Calculated properties

Q: What does HSE06 hybrid DFT give for ZnNiCo2Sc4 (R-3m, #166) (+1.5% uniaxial strain parallel to [1-100])?
A: The calculated energy gap is 0.00 eV.

Task: estimate the r2SCAN meta-GGA result for Ge5Si4C (Imm2, #44) (under biaxial strain of -0.5% in the (001) plane).
Answer: calculated energy gap 0.00 eV